Simulation summary

[DD-PBE0 on HSE06 geometries] 4H-silicon carbide, pair made of a substitutional vanadium impurity at the Si site and a substitutional As impurity at the Si site, 4H polytype, charge 0, spin 1, on the hexagonal site of Si and the quasi-cubic site of Si, about Cs symmetry, nucleus: V with 4 C at 2.01 to 2.07 Å, part of the defect and with the most spin (remark: not checked against measurements): eQV_zz/h (⁵¹V) = -0.56 MHz
[r2SCAN on HSE06 geometries] rock salt magnesium oxide, substitutional vanadium impurity at the Mg site, charge 0, spin 3/2, about Oh symmetry, nucleus: V with 6 O at 2.14 Å, part of the defect and with the most spin (remark: not checked against measurements): eQV_zz/h (⁵¹V) = 0.00 MHz